1. Fe2(P2O7)Cl2 (P-3): r2SCAN+U crystal density 2.05 g/cm3, ΔE vs. competing phases 42 meV per atom
2. Na2Ga2Te3 (C2/m): r²SCAN crystal density 4.49 g/cm3, ΔE vs. competing phases -32 meV per atom, energy of cohesion 2.86 eV atom⁻¹
3. PtMoS4 (P63/mmc): r2SCAN+rVV10 crystal density 6.11 g/cm3, ΔE vs. competing phases 88 meV per atom, energy of cohesion 4.70 eV atom⁻¹
4. LaNbV2Se5 (P4/nbm): r2SCAN+rVV10 crystal density 6.32 g/cm3, ΔE vs. competing phases 412 meV per atom, energy of cohesion 4.85 eV atom⁻¹, N(E_F) 0.07 per eV per atom